{"formula": "h-boron nitride", "sg": "P63/mmc", "case": "C-vacancy pair (C_B–Va_N), experimental lattice parameters, charge state +1, Cs symmetry", "xc": "r2SCAN", "⟨d(C–N)⟩ over 2 N neighbors of the defect C [Å]": 1.334, "total magnetic moment (spin contribution) [Bohr magnetons]": 1}
{"formula": "crystalline AlAs (F-43m) containing 6.25 C_As impurities per hundred As sites (1.4×10²¹ cm⁻³)", "case": "neutral dopants in a periodic supercell, undoped r2SCAN lattice parameters, without SOC", "xc": "r2SCAN", "remark": "not checked against measurements", "εv − εF [eV]": 0.201, "distance of the Fermi level below the bottom of the conduction band [eV]": 1.912}
{"formula": "α-cristobalite SiO2(101) bearing 4.9 F per nm², subsequently dosed with 4.9 HF per nm²", "case": "recoil ejection of HF from the surface, HF kicked as a whole along the outward surface normal, no covalent bonds to the surface, F 1.21 Å below the highest atom, 1.63 nm² cell, 0 K", "xc": "HSE06 on r²SCAN geometries", "remark": "not checked against measurements", "frozen-fragment dissociation energy for loss of neutral HF [eV]": 0.97}
{"formula": "ceria (CeO2)", "sg": "Fm-3m", "case": "Sc atom occupying a Ce lattice site, total magnetization (μB): 3 for q = +2, 2 for q = +1", "xc": "DD-r²SCAN + one-dimensional multiphonon theory with HSE06 coupling", "remark": "the same atoms are lower as another defect; from an extrapolated curve; other routes probably dominate; such values missed their lab check badly, and real capture can be far faster", "direct nonradiative multiphonon electron capture cross section at T = 300 K, initial charge state +2 [cm²]": 8.3e-21}